Sn3ICl5, sheet | RPBE | m$_e$*: 0.47 mₑ
La$_2$Pd$_2$Pb [P4/mbm] | DFT-PBEsol | lowest zone-center optical phonon frequency (negative if imaginary): 48.35 cm-1
ordered Hg$_{0.5}$Zn$_{0.5}$Te [P3m1] | DFT-PBE | cell length a: 4.528 Å | c-axis lattice parameter: 22.31 Å | density: 6.556 g/cm^3 | average nearest-neighbor distance ⟨d$_{NN}$⟩: 2.747 Å
GeBi$_4$Te$_7$ [P-3m1] | GFN1-xTB (tight binding) (remark: without LO-TO splitting) | highest phonon wavenumber at q = 0 (without LO–TO splitting): 193 cm-1